Computed values

N replacing O, with added F, close to the interface of the a-SiO₂/a-InGaZnO₄ heterostructure, model no. 2, 6.4 Å into the amorphous InGaZnO4 from interface 1
functional: HSE06
remark: one site in one model; shallow levels aren't counted; a nearby site is lower; a lower state of another sort isn't counted; includes a wider rearrangement of the stack; its depth differs with its charge
lowest-formation-energy charge state with the Fermi level at the valence band edge of amorphous InGaZnO₄: 4 e
thermodynamically stable charge state for EF at the a-InGaZnO₄ CBM: -2 e

gas-phase electron-impact dissociative ionization SnF₂I + e⁻ → F⁺ + SnFI + 2e⁻
functional: CCSD(T)//ωB97X-D3(BJ)
remark: not checked against measurements
thermochemical threshold Eth(0 K): 20.29 eV

vapor-phase conversion of PtCl₂(CO)₂ to Pt((CH₃)₃CNH)Cl(CO)₂ by protonolysis with (CH₃)₃CNH₂ (byproduct HCl)
functional: ωB97X-D3(BJ)
length of the first reactant's platinum–chlorine bond undergoing reaction: 2.28 angstrom
Mayer's bond order for the reacting platinum-chlorine bond in the first-listed reactant: 0.81
Pt Hirshfeld charge (first reactant): 0.33 e
R_H–N (reacting bond in reactant 2): 1.02 angstrom
Mayer bond order (MBO) of the reactive H–N bond in the second reactant: 0.99

InGaZnO4 [P2/m], Al on Zn's site next to interstitial F, Ga and Zn ordered in rows, charge 0, atom: O with 1 Al at 1.79 Å, 1 Ga at 1.79 Å, 1 Zn at 2.10 Å and 1 F at 2.30 Å, 1.8 Å from the defect
functional: PBEsol ΔSCF on r²SCAN geometries
remark: such values missed their lab check
O 1s binding energy shift with respect to the corresponding site in the pristine bulk: -1.06 eV
O 1s core-level binding energy shift relative to the average over O sites in the perfect crystal: -0.80 eV

adsorbed SiHF₃ on silicon-terminated MoSi₂(101̄1) (hexagonal polymorph)
functional: r²SCAN+rVV10//rev-vdW-DF2
remark: the same calculation in rev-vdW-DF2 missed its lab check on binding energies
ΔG_ads (harmonic approximation, 200 °C, 10 Pa): 0.83 eV
ΔG_ads (harmonic approximation, 300 °C, 10 Pa): 1.04 eV
ΔG_ads (harmonic approximation, 400 °C, 10 Pa): 1.25 eV

alpha-quartz silica [P3₂21, no. 154], B-on-Si substitution adjacent to a Ge-on-Si substitution, charge 0, spin 1/2, about C1 symmetry, nucleus: Si with 4 O at 1.61 to 1.62 Å, 3.92 Å from the atom with the most spin
functional: HSE06
Voronoi spin population of the atom: 0.000 electrons

bixbyite indium(III) oxide, Ti-on-In substitution adjacent to an O self-interstitial, in its lowest form at each charge
functional: r²SCAN
remark: not checked against measurements
trace of the relaxation volume tensor for q = +1, EF at the VBM: -0.3 Å^3
relaxation volume in charge state +1 with the Fermi level at the conduction band minimum: 5.1 Å^3
minimum dE_f/dε over defect orientations for biaxial tensile strain in the (001) plane, q = +1, EF at the VBM: -20 meV/%
maximum dE_f/dε over defect orientations for biaxial tensile strain in the (001) plane, q = +1, EF at the VBM: 33 meV/%
dE_f/dε for uniaxial stress ∥ [110] (ε > 0 in tension, q = +1, EF = E_VBM, min. over orientations): -23 meV/%
upper limit over orientations of the formation energy vs. tensile strain slope, uniaxial stress along [110], charge +1, Fermi energy at the valence band edge: 20 meV/%

reaction Cu(hfac)2* → Cu(hfac)* + hfac* on Al-terminated θ-CuAl2(001) precovered with 3.8 CH3 per nm², 1.83 nm² cell, hfac: hexafluoroacetylacetonate
functional: optB88-vdW//rev-vdW-DF2
remark: the same calculation in rev-vdW-DF2 missed its lab check on clean surfaces' barriers; the saddle has no imaginary mode on a rigid slab; the surface itself rearranges; the search may have missed a lower arrangement of the layer; it binds differently on the clean surface
difference in gas-referenced transition-state energy between the covered and clean surfaces (covered − clean): 0.27 eV

otherwise H-covered Si(110), band of the bend of SiH bonded to three Si (mixed with the rock of BH2 bonded to Si; 7 modes per cell) at the reacting site after the step BH3(g) → BH2* + H* (at two bonded surface atoms (bare Si and bare Si)), 1.3 nm² cell
functional: rev-vdW-DF2
remark: not checked against measurements; the product may have lower forms
out-of-plane IR intensity per cell: 2.8 km/mol

transition state of the gas-phase reaction MoOF4 + SiH(OSiH3)3 → MoO(Si(OSiH3)3)F3 + HF, singlet path; second reactant: a molecular model of a hydride; surface modeled: silica
functional: ωB97X-D3(BJ)
remark: another of the model's groups binds in the highest saddle, which may lie too low
magnitude of ν_imag: 1029 cm^-1
length of the extra molybdenum-hydrogen bond connecting the two reaction partners: 1.91 angstrom
Mayer bond index of the additional Mo–H bond joining the two reactants: 0.28
length of the extra molybdenum-oxygen bond connecting the two reaction partners: 2.32 angstrom
Mayer bond index of the additional Mo–O bond joining the two reactants: 0.25
net charge of the first reactant fragment from Hirshfeld population analysis: -0.24 e

the gas-phase dissociative electron attachment e⁻ + GeH2(NCMe) → GeH(NCMe)⁻ (as loosely held pieces) + H, NCMe: acetonitrile
functional: PBE0-D3(BJ)//ωB97X-D3(BJ)
remark: not checked against measurements
thermochemical threshold Eth(0 K): 1.87 eV

*CH₂CH + *O → *C₂H₂ + *OH on Ir(111)
functional: optB88-vdW//rev-vdW-DF2
remark: not checked against measurements
energy change of the surface reaction, each species adsorbed on its own: -0.04 eV